Task: estimate the DFT-PBE result for ZnZrO3 (zinc zirconate) (C2/m).
Answer: m_e* 0.44 m_0

Q: What does DFT-PBEsol give for SnPb2SeTe2 (Cm)?
A: The ΔE_f is -0.38 eV/atom.

Task: estimate the DFT-PBE result for Al2NiPt (Pmmm).
Answer: volume 13.4 Å3/atom

Task: estimate the DFT-PBE result for ScKRbCsH6 (F-43m).
Answer: m_e* 0.84 m_0